Calculated properties

At the dielectric-dependent range-separated hybrid r²SCAN level, Ti adsorbed on free-standing single-layer 2H-MoS$_{2}$ (remark: such values missed their lab check) shows a (2+/+) charge transition level above the VBM of 0.66 eV, a (2+/+) charge transition level below the CBM of 2.10 eV, a position of the +2/+1 defect transition level relative to E$_{vac}$ of -6.00 eV, a (+/0) charge transition level above the VBM of 1.18 eV, a (+/0) charge transition level below the CBM of 1.57 eV and a position of the +1/0 defect transition level relative to E$_{vac}$ of -5.48 eV.
According to DFT (LDA), wurtzite Al$_{0.75}$Sc$_{0.25}$N doped with 25% Ga on the cation sites (single-domain, fully relaxed Al$_{24}$Sc$_{12}$Ga$_{12}$N$_{48}$ supercell, one special quasi-random structure) (remark: the same calculation in r2SCAN+rVV10 missed its lab check) has a d33 of 13.8 pm/V, a d31 of -5.4 pm/V, a d15 of -3.4 pm/V and a d33,f (clamped film, along c) of 8.21 pm/V.
According to optB88-vdW//rev-vdW-DF2, the reaction HCl* → Cl* + H* on Ir(111) precovered with 5.8 O per nm² (1.03 nm² cell) (remark: not checked against measurements; an adsorbed state may be short-lived) has a reaction energy at infinite separation of the adsorbed species of -0.66 eV.
At the DFT (r2SCAN) level, a free-standing 3.03 nm thick (110) film of Al3Sc (Pm-3m) (21 atomic layers, both faces Al-terminated, 300 K, current along [001]) (remark: not checked against measurements) shows a ballistic conductance per unit width for a Fermi level shift of -0.2 eV of 21.4 G₀/nm, a ballistic conductance per unit width for a Fermi level shift of -0.1 eV of 21.7 G₀/nm, a ballistic conductance per unit width for a Fermi level shift of +0.1 eV of 18.1 G₀/nm and a ballistic conductance per unit width for a Fermi level shift of +0.2 eV of 17.6 G₀/nm.